DFT results

Cd2HfTiO6 (R3), -3% uniaxial strain along [0001] by PBEsol -> strain-induced change in total energy 5.297 meV atom⁻¹, axial stress under uniaxial loading (tensile positive) -4.333 GPa
L12 Pd3Ti (Pm-3m), -2.4% biaxial strain in the (111) plane by SevenNet-l3i5 (machine-learned potential) -> strain-induced change in total energy 16.64 meV atom⁻¹, mean in-plane stress (negative in compression) -7.843 GPa
Cl3Si (R-3), -2.4% biaxial strain in the (0001) plane, other dimensions held by PET-MAD-S 1.6+D3(BJ) (machine-learned potential) -> strain-induced change in total energy 2.350 meV atom⁻¹, mean in-plane stress (negative in compression) -0.612 GPa
Al2AsGaP2 (I4mm), +1% biaxial strain in the (110) plane by PET-OMAD-S (machine-learned potential) -> strain-induced change in total energy 2.171 meV atom⁻¹, mean in-plane stress (negative in compression) 2.015 GPa
ZrS2I2 (P-1), +1.5% biaxial strain in the (001) plane, other dimensions held by r2SCAN+D3(BJ) -> strain-induced change in total energy 2.702 meV atom⁻¹, mean in-plane stress (negative in compression) 0.968 GPa
CdSeTe2Zn2 (P3m1), -0.75% uniaxial strain along [11-20] by WC -> strain-induced change in total energy 0.260 meV atom⁻¹, axial stress under uniaxial loading (tensile positive) -0.393 GPa
cesium copper tribromide (I4/mmm), +2.4% uniaxial strain along [001], other dimensions held by MACE-MPA-0 (machine-learned potential) -> strain-induced change in total energy 1.080 meV atom⁻¹, axial stress under uniaxial loading (tensile positive) 0.404 GPa
S3Se3Sn2Ti (R3), +2% uniaxial strain along [11-20], other dimensions held by rev-vdW-DF2 -> strain-induced change in total energy 2.687 meV atom⁻¹, axial stress under uniaxial loading (tensile positive) 1.897 GPa
Cd4S2SeTe (P3m1), -3% uniaxial strain along [0001] by Stillinger-Weber (force field) -> strain-induced change in total energy 6.903 meV atom⁻¹, axial stress under uniaxial loading (tensile positive) -2.653 GPa
TiNb2Si2 (titanium niobium silicide) (P4/mbm), -2.25% biaxial strain in the (001) plane, other dimensions held by PET-OMat-S (machine-learned potential) -> strain-induced change in total energy 21.53 meV atom⁻¹, mean in-plane stress (negative in compression) -10.22 GPa
orthorhombic calcium zirconate (Pnma), +2.4% biaxial strain in the (010) plane by SevenNet-l3i5+D3(BJ) (machine-learned potential) -> strain-induced change in total energy 15.23 meV atom⁻¹, mean in-plane stress (negative in compression) 7.596 GPa
bismuth oxyfluoride (R-3m), +4.5% shear strain between [1-100] and [0001] by r2SCAN+D3(BJ) -> strain-induced change in total energy 3.346 meV atom⁻¹, shearing stress (τ) 1.570 GPa
Cr-Pt compound CrPt5 (P4/mmm), -1% biaxial strain in the (001) plane by PET-OMat-S (machine-learned potential) -> strain-induced change in total energy 2.486 meV atom⁻¹, mean in-plane stress (negative in compression) -2.770 GPa
Hf2Mn2Si4VZr (Cm), +1.6% uniaxial strain along [010] by PET-OMAD-S (machine-learned potential) -> strain-induced change in total energy 1.950 meV atom⁻¹, axial stress under uniaxial loading (tensile positive) 2.713 GPa
TaNb2MoC4 (Cm), +1.8% shear strain between [100] and [010] by PET-OMat-S (machine-learned potential) -> strain-induced change in total energy 2.474 meV atom⁻¹, shearing stress (τ) 3.894 GPa
Ti-Cu-Al compound Ti2CuAl (P2_1/m), -2.4% uniaxial strain along [100] by EAM (force field) -> strain-induced change in total energy 0.730 meV atom⁻¹, axial stress under uniaxial loading (tensile positive) -0.632 GPa